{"formula": "orthorhombic BaCu2TiS4", "sg": "Pma2, No. 28", "xc": "DFT-PBE", "magnetic moment per atom [Bohr magnetons per atom]": 0.00}
{"formula": "cubic Cs3AlF6", "xc": "DFT-r2SCAN", "magnetic moment per atom [Bohr magnetons per atom]": 0.00}
{"formula": "trigonal V2MoO8", "sg": "P-3m1, No. 164", "xc": "r2SCAN+rVV10", "magnetic moment per atom [Bohr magnetons per atom]": 0.00}
{"formula": "tetragonal K2NaPrAs2", "sg": "P-4m2, No. 115", "xc": "DFT-r2SCAN", "remark": "4f moments left out", "magnetic moment per atom [Bohr magnetons per atom]": 0.00}